Task: estimate the r2SCAN+rVV10 with PBEsol's Born charges and ε∞ result for (Sb + N)-doped rutile TiO₂ (8-f.u. cell, 1 Ti replaced with Sb, 1 O replaced with N) (Imm2 symmetry, lowest in energy of the configurations tested, zero-stress cell, axes as in ideal rutile (a ≤ b), single domain at constant strain and 0 K) (remark: this method missed its lab check; functionals disagree on how polar it is; undoped rutile TiO2 comes out much too soft).
Answer: smallest eigenvalue of the static dielectric tensor 90.0, median eigenvalue of the static permittivity tensor εs 130 and static dielectric constant εs (largest principal component) 161

Task: estimate the HSE06 hybrid DFT result for the La_{Zr} defect in ordered Hf₀.₅Zr₀.₅O₂ in Pc (polar orthorhombic phase, Hf and Zr in alternate (001) planes, charge +2, spin 3/2, about C1 symmetry, nucleus: O with 2 Hf at 2.08 to 2.09 Å, 1 O at 2.29 Å and 1 La at 2.43 Å, 4.4 Å from the atom with the most spin) (remark: a lower, rearranged state exists; the ground state is unsure; the defect's images may have set the spin's place).
Answer: ¹⁷O HFC principal value Aii (lowest in magnitude) 1.71 MHz, ¹⁷O HFC principal value Aii (second largest in magnitude) 2.39 MHz, largest-magnitude principal value of the ¹⁷O hyperfine tensor -57.7 MHz and core contribution to the ¹⁷O Fermi contact term 17.2 MHz